[r²SCAN] In8Al2P8BiSb (space group Pm, No. 6): distance from bismuth to the closest atom in its first coordination shell = 2.661 Å, distance from bismuth to the furthest atom in its first coordination sphere = 2.879 Å
[HSE06] BiO2 (space group C2/c, No. 15): distance from bismuth to the closest atom in its first coordination shell = 2.081 Å, distance from bismuth to the furthest atom in its first coordination sphere = 2.316 Å
[r²SCAN] Bi3As5Te6 (space group Pm): distance from bismuth to the closest atom in its first coordination shell = 2.786 Å, distance from bismuth to the furthest atom in its first coordination sphere = 3.226 Å
[r²SCAN] Ca4Mg2As2BiSb (space group Cm): distance from bismuth to the closest atom in its first coordination shell = 2.945 Å, distance from bismuth to the furthest atom in its first coordination sphere = 3.307 Å